Calculated properties

According to r2SCAN+rVV10, barium hexafluorophosphate (Ba(PF6)2) (space group No. 115) has an atomic volume of 15 Å3/atom. According to r²SCAN, the strontium gallium tantalum oxide Sr4GaTaO8 (space group No. 65) has a closest Ta–O contact distance of 1.96 angstrom, a closest Ga–O contact distance of 1.98 angstrom and a closest Sr–O contact distance of 2.43 angstrom.